First-principles data

With HSE06 on r²SCAN geometries, we obtain for an O atom (bonded to 2 In, 1 Ga and 1 Zn; 3.12 Å from the defect) at interstitial H (charge +1; as a hydroxyl; nearest metals Zn at 2.6 Å, Zn at 2.6 Å, In at 2.8 Å, In at 2.9 Å and Ga at 3.2 Å) in InGaZnO4 in a low-density amorphous state at 5.24 g/cm³ (remark: such values missed their lab check; a learned potential made the glass) a quadrupole coupling C_Q of ¹⁷O of 2.29 MHz.